Calculated properties

With LDA, we obtain for tetragonal NiSc4 [I4/m] a density of states within about 0.2 eV of the Fermi energy of 1.325 states/eV per atom.
With PBEsol, we obtain for orthorhombic PtIr7 [Fmm2] a density of states within about 0.2 eV of the Fermi energy of 1.240 states/eV per atom.